{"compound": "HfGeZrTiO8", "space_group": "Pm, #6", "system": "N-for-O substitution (NO) (next to 1 Hf and 2 Ti), 12.5% N", "method": "HSE06", "remark": "doubtful", "calculated largest eigenvalue gap in the neighborhood of the Fermi level [eV]": 2.219}
{"compound": "alpha-silicon nitride", "system": "neutral Si monovacancy (VSi) (site 2 of 2), 28-atom cell, N-rich", "method": "PET-OMat-S (machine-learned potential)", "defect formation enthalpy ΔHf [eV]": 8.66}
{"compound": "α-tin monosulfide(010) surface", "space_group": "Pnma, #62", "system": "8.1 Å film", "method": "HSE06@PBE", "E_vac − E_CBM [eV]": 3.88, "experimental value": "SnS (Pnma): electron affinity = 3.65 eV (single crystal, 300 K, XPS and IPES)"}
{"compound": "1T-TaS2", "space_group": "P-3m1", "system": "sheet, 4 layers", "method": "LDA+SOC", "mean density of states in a window of roughly ±0.2 eV centred on EF [states/eV per atom]": 0.494}
{"compound": "ordered GeSb2Se0.5Te3.5", "space_group": "P1, #1", "system": "Cd-for-Sb substitution (CdSb) (site 3 of 4), 1 in 8", "method": "LDA", "remark": "doubtful: it includes the strain energy of another functional's geometry", "substitution energy [eV]": -0.18}
{"compound": "Sn2Ge5Si5", "space_group": "P3m1, #156", "system": "neutral Ge monovacancy (VGe) (site 1 of 5), 36-atom cell", "method": "HSE06", "M_tot per cell [μ_B]": 0.000, "highest spin magnetic moment among all atomic sites [μ_B]": 0.000}
{"compound": "CsRbSnI6", "space_group": "F-43m, #216", "method": "PET-OMat-S (machine-learned potential)", "bulk elastic modulus [GPa]": 10}
{"compound": "Li2RuSb2", "space_group": "Cmcm, #63", "method": "PET-OMAD-S (machine-learned potential)", "atomic volume [A^3/atom]": 20.8}
{"compound": "YZrPt2(010) surface", "space_group": "Amm2, #38", "system": "7.0 Å film", "method": "MACE-MPA-0 (machine-learned potential)", "surface energy [J m-2]": 1.27}
{"compound": "WCrGe2Si2", "space_group": "Amm2", "method": "PBE", "remark": "doubtful", "mean density of states in a window of roughly ±0.2 eV centred on EF [states/eV per atom]": 0.172}
{"compound": "rock-salt magnesium selenide", "method": "PBEsol", "calculated band gap [eV]": 1.77, "experimental value": "MgSe (zinc blende, F-43m): band gap = 4.05 eV (300 K)"}
{"compound": "CoCu3Sn4(10-10) surface", "space_group": "P-3m1, #164", "system": "10.4 Å film", "method": "PBEsol", "work function Φ [eV]": 4.31}